Computed values

r2SCAN predicts that the La2RuPd (110) surface [Fm-3m, cubic] (12.6 Å thick) has a mean nearest-neighbor separation of 2.824 Å, a geometric slab thickness excluding atomic radii of 10.37 Å and a shortest nearest-neighbor distance of 2.609 Å.
WC predicts that Rh_Al in WAlO4 [C2/m, monoclinic] (substituted fraction x = 1/6) (remark: doubtful: it includes the strain energy of another functional's geometry) has an energy of substitution of 6.0 eV.
BEEF-vdW gives P_S (4-fold site) in MgMnBi2S4Br2 [C2/m, monoclinic] (substituted fraction x = 1/12) (remark: not the ground state) a net μ_spin per cell of 14 Bohr magnetons and a maximum local spin moment of 4.347 Bohr magnetons.
HSE06 gives the (11-20) surface of YCuS2 [P3m1] (7.7 Å film) a calculated Eg (direct) of 2.874 eV.
HISS gives the KO (110) surface [Cmce, orthorhombic] (7.2 Å thick) an electron affinity χ of 0.7 eV.
PET-OMAD-S+D3(BJ) (machine-learned potential) predicts that K2In2IBr5 [P1, triclinic] (remark: doubtful: it relaxed to a cell whose proportions differ from the given one's by over 8%) has a compression modulus of 19 GPa.
PBEsol predicts that Fe13Ge3 [Pm-3m, cubic] has an average DOS within approximately ±0.4 eV of the Fermi level of 0.974 states/eV per atom, a spin polarisation near the Fermi level of -1.06 % and a maximum local spin moment of 2.477 Bohr magnetons.
r2SCAN+rVV10 gives Si_N (next to 1 Al and 3 Ga) in InGa5Al2N8 [P-4m2, tetragonal] (substituted fraction x = 1/16) a net μ_spin per cell of 1 Bohr magnetons and a maximum local spin moment of 0.219 Bohr magnetons.
r2SCAN predicts that a vanadium atom occupying a Cr lattice site in CrMn2Ni [Fm-3m, cubic] (substituted fraction x = 1/8) (remark: doubtful) has an average DOS within approximately ±0.4 eV of the Fermi level of 0.595 states/eV per atom, a spin polarisation near the Fermi level of 0.38 %, a net μ_spin per cell of 44.48 Bohr magnetons and a maximum local spin moment of 3.782 Bohr magnetons.
PBEsol predicts that the MgB2C2 (001) surface [Pnnm, orthorhombic] (5.5 Å thick) has a calculated band-gap energy of 1.2 eV.
PBEsol predicts that K2CdGeSe4 [I-42m, tetragonal] has a heat of formation of -0.8 eV per atom.
HSE06 predicts that neutral C_i in SrZnBi2 [I4/mmm, tetragonal] (32-atom host supercell, chemical potentials taken from the elemental phases) (remark: doubtful: it includes the strain energy of another functional's geometry) has a formation enthalpy of 4.8 eV.
LDA predicts that the Mo2RuNi (100) surface [I4/mmm, tetragonal] (5.7 Å thick) (remark: doubtful: it includes the strain energy of another functional's geometry) has a surface energy of 3.5 J/m^2.
rev-vdW-DF2 predicts that BiSF [P3m1, trigonal] has a heat of formation of -1.3 eV per atom.
HSE06 predicts that the (110) surface of Fe3PtNi2 [P4/mmm] (3.6 Å film) has an average DOS within approximately ±0.2 eV of the Fermi level of 0.277 states/eV per atom and a maximum local spin moment of 3.476 Bohr magnetons.
PBEsol predicts that the ScCoC2 (100) surface [P4/nmm, tetragonal] (5.0 Å thick) has a surface energy of 2.5 J/m^2.
PBEsol predicts that IrCoGe2 [P4/mmm, tetragonal] (remark: without LO-TO splitting) has a highest-frequency Γ mode without LO–TO splitting of 240 cm-1.
PET-MAD-S 1.6 (machine-learned potential) predicts that ScAgCuIn [F-43m] has an average volume per atom of 18 A^3/atom.
HSE06 gives In3GaAs4 [Pm-3m, cubic] an average DOS within approximately ±0.4 eV of the Fermi level of 0.433 states/eV per atom.
PBEsol gives Ga_Al (site 3 of 3) in Sr2Au3AgAl4 [C222, orthorhombic] (substituted fraction x = 1/12) an average DOS within approximately ±0.4 eV of the Fermi level of 0.471 states/eV per atom.
HSE06 gives neutral V_Si (site 1 of 2) in Ge7Si3 [I-4m2, tetragonal] (calculated in a cell of 50 atoms) a calculated ε(lowest unoccupied) − ε(highest occupied) of 0.000 eV.
PBEsol gives Ta_U (18-fold site) in UCo4B [P6/mmm, hexagonal] (substituted fraction x = 1/6) (remark: doubtful) an a-axis lattice constant of 4.771 Å, a cell length c of 6.843 Å, an average distance from the dopant site to its 18 nearest neighbors of 2.751 Å and a per-atom volume change ΔV/V0 of -1.269 %.
r2SCAN gives Nb substituting for W (site 1 of 3) in TaW3S5Se3 [P3m1] (1 in 9) an average DOS within approximately ±0.4 eV of the Fermi level of 0.254 states/eV per atom.
HSE06+D3(BJ) gives a nanosheet of SnAu2F8 [P-1, triclinic] (1L) a calculated band-gap energy of 3.3 eV.